InGa2As3 [Imm2, #44], biaxially strained by -0.5% in the (010) plane | GFN1-xTB (tight binding) | energy difference ΔE with respect to the unstrained lattice: 0.396 meV atom⁻¹ | ⟨σ_∥⟩ (tension positive): -0.521 GPa
In3Al4P3As4 [R3m, #160], +1.6% [0001] uniaxial strain, lateral dimensions fixed | DFT (r2SCAN) | energy difference ΔE with respect to the unstrained lattice: 2.730 meV atom⁻¹ | σ (uniaxial, tension positive): 2.249 GPa
GaAl2P2As [Cm, #8], biaxially strained by +3% in the (001) plane | DFT-PBE | energy difference ΔE with respect to the unstrained lattice: 19.85 meV atom⁻¹ | ⟨σ_∥⟩ (tension positive): 4.695 GPa
Nb3Si [I-4, #82], -2.25% biaxial strain in (001), no Poisson relaxation | SevenNet-0 (machine-learned potential) | energy difference ΔE with respect to the unstrained lattice: 22.52 meV atom⁻¹ | ⟨σ_∥⟩ (tension positive): -9.780 GPa
Ti5SiN8 [I-4], +2% uniaxial strain along [100], other dimensions held | DFT-PBE | energy difference ΔE with respect to the unstrained lattice: 3.014 meV atom⁻¹ | σ (uniaxial, tension positive): 4.088 GPa
Mo3AlC2 [P63/mmc, #194], biaxially strained by +1.2% in the (0001) plane | PET-OMAD-S (machine-learned potential) | energy difference ΔE with respect to the unstrained lattice: 2.907 meV atom⁻¹ | ⟨σ_∥⟩ (tension positive): 3.162 GPa
SnSi3 [Fmm2], +3% uniaxial strain along [001] | DFT-PBEsol | energy difference ΔE with respect to the unstrained lattice: 5.591 meV atom⁻¹ | σ (uniaxial, tension positive): 2.527 GPa
Al2CS [P3m1, #156], biaxially strained by -1.6% in the (11-20) plane | PBEsol+D3 | energy difference ΔE with respect to the unstrained lattice: 5.576 meV atom⁻¹ | ⟨σ_∥⟩ (tension positive): -3.731 GPa
TaW [Cmmm, #65], uniaxial strain ∥ [010]: -3% | EAM (force field) | energy difference ΔE with respect to the unstrained lattice: 13.67 meV atom⁻¹ | σ (uniaxial, tension positive): -8.527 GPa
wurtzite aluminum arsenide [P63mc, #186], biaxially strained by +3% in the (0001) plane | revPBE+D3(BJ) | energy difference ΔE with respect to the unstrained lattice: 20.52 meV atom⁻¹ | ⟨σ_∥⟩ (tension positive): 4.739 GPa
Hg6ZnSeTe6 [R3m, #160], biaxially strained by +1% in the (0001) plane | Stillinger-Weber (force field) | energy difference ΔE with respect to the unstrained lattice: 1.510 meV atom⁻¹ | ⟨σ_∥⟩ (tension positive): 0.744 GPa
Rb2NiTe2 [Immm, #71], uniaxial strain ∥ [010]: -2% | DFT-PBE | energy difference ΔE with respect to the unstrained lattice: 1.209 meV atom⁻¹ | σ (uniaxial, tension positive): -0.557 GPa